Crystal & System & Method & Remark & Result \\
\hline
($\bar{1}$11)-oriented monoclinic HfO$_{2}$ with a hydroxylated surface holding 2.3 terminal OH, 2.3 bridged OH and 2.3 H$_{2}$O per square nanometre & C atom (bonded to 2 H, N and C; one of 4 alike) of intact adsorbed Hf(NEtMe)4, θ = 0.76 nm⁻² & r²SCAN ΔSCF on r²SCAN+rVV10 geometries & not checked against measurements; at best metastable, as a reacted form is lower; a bond of the surface opens & C 1s chemical shift referenced to the carbon atom bonded to 2 H, N and C in the free tetrakis(ethylmethylamido)hafnium molecule -0.81 eV; initial-state contribution to the C 1s core-level shift relative to C bonded to 2 H, N and C in gaseous Hf(NEtMe)4 0.31 eV; ΔBE_FS of C 1s relative to C bonded to 2 H, N and C in gaseous Hf(NEtMe)4 -1.12 eV \\
F-covered Si(100)-p(2×1) with all dimers doubly occupied (one F per dimer Si) & C atom (bonded to 3 H and N; one of 10 alike) of intact adsorbed Ta(NMe2)5, θ = 0.85 nm⁻² & r²SCAN ΔSCF on r²SCAN+rVV10 geometries & not checked against measurements; at best metastable, as a reacted form is lower & carbon 1s core-level binding-energy shift relative to C bonded to 3 H and N in gaseous Ta[N(CH3)2]5 0.33 eV; initial-state part of the C 1s shift (relative to C bonded to 3 H and N in gaseous Ta(NMe2)5) 1.85 eV; final-state (screening) part of the C 1s shift (relative to C bonded to 3 H and N in gaseous Ta(NMe2)5) -1.52 eV \\
bare Ru(0001) & C atom (bonded to 3 H and C; one of 8 alike) of intact adsorbed Ti(OiPr)4, coverage 0.63 per nm² & r²SCAN ΔSCF on r²SCAN+rVV10 geometries & not checked against measurements & core-level C 1s binding-energy shift (relative to C bonded to 3 H and C in gaseous Ti(OiPr)4, after adding the adsorbate-free surface's work function) -0.15 eV; initial-state part of the C 1s shift (relative to C bonded to 3 H and C in gaseous Ti(OiPr)4, after adding the adsorbate-free surface's work function) 1.64 eV; final-state (screening) part of the C 1s shift (relative to C bonded to 3 H and C in gaseous Ti(OiPr)4, after adding the adsorbate-free surface's work function) -1.79 eV \\
GaN(0001), with OH on three in four of the top Ga atoms and H2O on the rest & C atom (in C2H5Zn; bonded to 3 H and C) of the adsorbed product of the step O-H* + ZnEt2 → O-ZnEt* + C2H6, coverage 0.95 per nm² & r²SCAN ΔSCF on r²SCAN+rVV10 geometries & not checked against measurements; the slab has an unscreened polarization field; the surface is metastable, as it has a lower form; the product may have lower forms & C 1s CLS referenced to C bonded to 3 H and C in the free ZnEt2 molecule -1.29 eV; initial-state part of the C 1s shift (relative to C bonded to 3 H and C in gaseous ZnEt2) -0.38 eV; final-state contribution to the C 1s core-level binding-energy shift relative to C bonded to 3 H and C in gas-phase ZnEt2 -0.91 eV \\